Computed values

Crystal, Symmetry, Case, Method, Remark, Result
ligand-transfer intermediate in the gas-phase reaction TiBr4 + BCl3 → TiBr3Cl + BBrCl2, -, "singlet spin state, old bonds retained alongside the new", ωB97X-D3(BJ), -, entropy at 298 K and 1 bar relative to the separated reactants -152.3 J/(mol K); total Hirshfeld charge on the first reactant's atoms 0.13 e
low-density a-InGaZnO4 model with ρ = 4.75 g·cm⁻³, -, "O atom (neighbours Zn at 1.93 Å (which has 3 O), In at 2.09 Å (4 O), In at 2.09 Å (5 O); 2.86 Å from the defect) at an O vacancy holding one H (charge +1; as H on metal; the missing O was bonded to 2 In, 1 Ga and 1 Zn; nearest metals Zn at 2.1 Å, Ga at 2.2 Å, In at 2.6 Å, In at 2.7 Å and Ga at 3.3 Å)", HSE06 on r²SCAN geometries, such values missed their lab check; a learned potential made the glass, quadrupole coupling C_Q of ¹⁷O 6.10 MHz; field-gradient asymmetry η 0.40
H-free amorphous silicon oxycarbide with 9 at.% C (Si42C10O64 model), -, "reaction Si-C + HF → Si-F + H-C of one molecule with one Si-C bond, at a representative 1.89 Å Si–C bond, with the attacked Si coordinated by 3 O and 1 C, and the leaving C by 4 Si at 107°, 114° and 117° to that bond", rev-vdW-DF2 on r²SCAN+rVV10 geometries, not checked against measurements; the glass is a bond-switching model, energy of the molecule beside the bond before it reacts (relative to the free gas and the empty glass) -0.28 eV
an extra K atom in amorphous MgSiO3, -, "charge +1, mean over cells", r²SCAN+rVV10 on r²SCAN geometries, not checked against measurements; a learned potential made the glass; a lower path may be missing, barrier to migrate 10 Å from its lowest site 2.91 eV
a-WO3 with 4.1 OH/nm² (W native oxide model), -, "reaction [C4H10O3P]* + Ru(tmm)(CO)3 → [C4H10O3P]Ru(tmm)(CO)2* + CO (Ru(tmm)(CO)3 = tricarbonyl(trimethylenemethane)ruthenium) at a full inhibitor layer of butylphosphonic acid (bound by BuPO3H2 + OH* → PC4H10O3* + H2O; 1.4 per nm²), surface cell area 1.46 nm², p = 10 Pa", transition-state theory on r²SCAN+rVV10, "not checked against measurements; from a constrained structure, not a true saddle; its electronic state is in doubt; may be too low, as electrons probably enter the slab's coarsely sampled conduction band; one patch of a glass that a learned potential made; with estimated vibrations", log10 of the prefactor of the reaction from the adsorbed state in s⁻¹ (250 °C) 12.6; log10 of the rate constant of the reaction from the adsorbed state in s⁻¹ (250 °C) -7.7
α-alumina, R-3c, "Br atom occupying an O lattice site (BrO), total magnetization (μB): 2 for q = +3, 1 for q = +2", HISS, one charge is never the lowest (negative U); the spin is unsure, mass-weighted displacement ΔQ between the charge states (+3/+2) 2.19 amu^½ Å; largest displacement of an atom between the charge states (+3/+2) 0.21 Å
wurtzite InN, P63mc, "Al on In's site, neutral", DFT-r2SCAN, -, displacement of Al from the lattice site 0.01 Å
gas-phase oxidative addition CoCp(CO) + HI → CoHCpI(CO), -, -, ωB97X-D3(BJ), -, Hirshfeld charge on the Co in the product 0.02 e
surface reaction CH3N(CH3)CHC(CH2)O* + O* ⟶ CH3N(CH2)CHC(CH2)O* + OH* on the Cu(111) slab, -, -, optB88-vdW//rev-vdW-DF2, not checked against measurements, reaction energy (each species adsorbed separately) -0.07 eV
"native cobalt oxide, modelled as wurtzite CoO(0001) with 5.7 bridging OH/nm²", -, "reaction AcOH → OAc* + H* (by O-H scission; AcOH = acetic acid), surface cell area 1.40 nm², p = 10 Pa", transition-state theory on HSE06-D3(BJ)//r²SCAN+rVV10, "r2SCAN+rVV10 missed its lab check on sticking probabilities; no saddle was found; the product can fall back, so it assumes a further step that takes 1 s", "log10 of the net rate per site in s⁻¹, ignoring competing reactions (150 °C) 4.5; log10 of the net rate per site in s⁻¹, ignoring competing reactions (250 °C) 3.0; log10 of the net rate per site in s⁻¹, ignoring competing reactions (350 °C) 0.4; log10 of the net rate per site in s⁻¹, ignoring competing reactions (450 °C) -1.4"
free pair of neutral chlorine and zirconium atoms, -, "lowest state found, positive when the dipole vector (− to +) points toward Zr", scalar-relativistic r²SCAN, -, dipole moment (0.25 Å apart) 0.53 D; dipole moment (0.3 Å apart) 1.21 D; dipole moment (0.35 Å apart) -1.00 D; dipole moment (0.4 Å apart) -0.86 D; dipole moment (0.45 Å apart) -1.38 D; dipole moment (0.5 Å apart) -1.22 D
bare amorphous HfO2, -, -, HSE06 ΔSCF on r²SCAN+rVV10 geometries, "its lab check passed, but had no case like this; one small patch, and a learned potential made the glass; its calibration, in a metal, may not carry over", "core-level Hf 4f7/2 binding energy (interior line, about 5 Å deep, from the vacuum level, calibrated to one measured line) 21.77 eV"
hydroxylated bixbyite In2O3(111) slab carrying 3.4 bridge-bonded OH per nm², -, "band of the Mo-Cl stretch of Cl bonded to Mo (mixed with the skeletal bend at Mo bonded to Cl and three O; one mode per cell) at the reacting site after the step O-H* + MoO2Cl2 → O-MoO2Cl* + HCl, cell area 1.8 nm²", DFT-PBEsol, such values missed their lab check in r2SCAN+rVV10; noisy force constants; the product may have lower forms, harmonic wavenumber 448 cm-1
Si dangling bond back-bonded to three C atoms near the interface of SiO2 on the polar (0001) and (000-1) faces of 4H-SiC, -, "0.8 Å into the 4H-SiC from interface 1, the Si face, (0001), of 4H-SiC against SiO2, total charge 0, reaction: Si• + NH3 → Si-NH2 + H", RPBE, "one path at one site in one model; an end point may not be fully relaxed; more than one step, with one saddle converged; not checked against measurements", energy of the transition state relative to the neutral dangling bond alone and NH3 in the gas 3.12 eV
amorphous oxide with a metal composition of In:Ga:Zn = 3:1:2, -, "H atom (of a hydroxyl; nearest O at 0.999 and 1.62 Å; its O has In at 2.20 Å (which has 6 O), In at 2.20 Å (4 O), In at 2.25 Å (6 O)) at an O vacancy holding two H (charge +2; as one H on metal and a hydroxyl; the missing O was bonded to 2 In, 1 Ga and 1 Zn; nearest metals In at 2.0 Å, In at 2.2 Å, Ga at 2.2 Å, Zn at 2.9 Å and Ga at 3.4 Å)", HSE06 on r²SCAN geometries, "such values missed their lab check, which had only other elements; a learned potential made the glass", quadrupole coupling C_Q of ²H 0.193 MHz; field-gradient asymmetry η 0.06
gas-phase reaction MoHF3 → MoF2 + HF, -, -, PBE0-D3(BJ), not checked against measurements; the products need a change of spin, activation enthalpy at 298 K (one step) 273.4 kJ/mol; activation entropy at 298 K and 1 bar (one step) 21 J/(mol K)
"m-Hf0.5Zr0.5O2 (100) slab in vacuum (P21/c, 6 cation layers)", -, "ordered in alternate Hf and Zr planes, both in-plane lattice constants strained by -3%, zero adsorbate coverage", HSE06 on r²SCAN+rVV10 geometries, not checked against measurements, "surface energy (mean of both faces, relative to the equally strained crystal) 1.80 J/m2; energy relative to the bulk monoclinic (P21/c) phase without strain 564.3 meV per cation; energy of the equally strained crystal that it was cut from relative to the bulk monoclinic (P21/c) phase without strain 80.4 meV per cation; magnitude of the difference between its faces' vacuum levels 0.00 eV"
elementary step Rh(C2H5)F3* → RhF3* + C2H5* on RhAl(110) with mixed Al/Rh termination, -, -, r²SCAN+rVV10//rev-vdW-DF2, the same calculation in rev-vdW-DF2 missed its lab check; the top lies below the separated reactants or products, activation barrier from the adsorbed reactant 1.25 eV
single Li adatom on a free-standing pristine 1T-HfSe2 monolayer, -, transition-state structure for through-plane migration across the sheet, r²SCAN+rVV10, the spin state depends on the k-mesh, Hirshfeld moment of Li 0.00 μB; net spin moment 1 μB
gas-phase dissociation Re(O)Me⁺ → ReO⁺ + CH3, -, -, ωB97M-V//ωB97X-D3(BJ), not checked against measurements; a ground state's spin is unsure, dissociation energy at 0 K 3.51 eV
"biaxially strained H-covered Si(001)-(2×1), ε = −1.5%", -, "reaction H* + H* → H2(g) (recombinative desorption) with one atom from each of two neighbouring top atoms that aren't dimerised (SiH-H and SiH-H), 2.29 nm² surface cell", HSE06-D3(BJ)//r²SCAN+rVV10, not checked against measurements, "reaction energy (to the separated products) 0.19 eV; reaction energy (to the adsorbed products, before desorption) 0.14 eV; desorption energy of the gaseous product 0.06 eV"
beta-Si3N4 (0001) (clean surface), -, "surface Si atom (bonded to 3 N; level with the adsorbate-free surface's top heavy atom) beside adsorbed atomic O, adsorbed at an areal density of 0.67/nm²", HSE06 ΔSCF on r²SCAN+rVV10 geometries, "its lab check passed, but had no case like this; the surface is metastable, as it has a lower form; a bond of the surface opens", "core-level Si 2p3/2 binding energy (from the vacuum level of the adsorbate-free surface, calibrated to one measured line) 106.89 eV; core-level Si 2p3/2 binding-energy shift (relative to the substrate's own line) 0.08 eV"
CH3CHC(O)CHCHCHCH/Ni(111), -, -, optB88-vdW//rev-vdW-DF2, "the same calculation in rev-vdW-DF2 missed its lab check; close to its periodic image, so may depend on the cell's size", "formation energy (against CH4(g), H2O(g) and H2(g)) 6.28 eV"
F on O's site in amorphous In-Zn oxide (In:Zn = 1:5), -, "at an O site originally bonded to Zn at 2.02 Å, Zn at 2.04 Å, Zn at 2.05 Å, In at 2.30 Å", DD-PBE0, "a learned potential made the glass; not checked against measurements; one site in one model; the ion has left its site, so it's more like an interstitial near a neutral vacancy", transition level below conduction band (+1/-1) -0.41 eV